Within r2SCAN, the (101) surface of MgRu2Al3 [P4/mmm] (11.7 Å film) is found to have a mean NN distance of 2.545 Å, a z<sub>max</sub> − z<sub>min</sub> of the slab's atomic positions of 10.47 Å and a shortest interatomic distance of 2.432 Å. The (100) face of TaGdNaKO<sub>5</sub> [No. 129] (slab thickness = 11.3 Å) was studied in PBEsol, where its mean NN distance equals 2.079 Å, its z<sub>max</sub> − z<sub>min</sub> of the slab's atomic positions equals 12.30 Å and its shortest interatomic distance equals 1.828 Å. The (100) face of Pt<sub>2</sub>CoFe [No. 139] (slab thickness = 3.8 Å) was studied in PBEsol, where its mean NN distance equals 2.473 Å, its z<sub>max</sub> − z<sub>min</sub> of the slab's atomic positions equals 1.861 Å and its shortest interatomic distance equals 2.440 Å. Within r2SCAN, the (110) face of W<sub>2</sub>VGe<sub>3</sub>Si<sub>3</sub> [No. 107] (slab thickness = 9.1 Å) is found to have a mean NN distance of 2.537 Å, a z<sub>max</sub> − z<sub>min</sub> of the slab's atomic positions of 7.316 Å and a shortest interatomic distance of 2.448 Å. Within r2SCAN, the (110) face of AlGaFe [No. 107] (slab thickness = 10.7 Å) is found to have a mean NN distance of 2.489 Å, a z<sub>max</sub> − z<sub>min</sub> of the slab's atomic positions of 9.468 Å and a shortest interatomic distance of 2.457 Å. A (001) film of NiCu3 (about 13 Å thick ({10-10} on the underlying hexagonal axes), with Ag for the outermost Cu) was studied in PBEsol, where its mean NN distance equals 2.477 Å, its geometric thickness (center to center of the outermost atoms) equals 12.05 Å and its separation between a replacement atom and the closest atom in the rest of the thin film equals 2.615 Å. Within r2SCAN, the (100) surface of Ga5As4Sb [I-4] (18.2 Å film) is found to have a mean NN distance of 2.480 Å, a z<sub>max</sub> − z<sub>min</sub> of the slab's atomic positions of 17.28 Å and a shortest interatomic distance of 2.416 Å. The (0001) face of CoSr<sub>3</sub>C<sub>3</sub>N<sub>3</sub> [No. 176] (slab thickness = 5.3 Å) was studied in HSE06, where its mean NN distance equals 1.689 Å, its z<sub>max</sub> − z<sub>min</sub> of the slab's atomic positions equals 2.766 Å and its shortest interatomic distance equals 1.229 Å.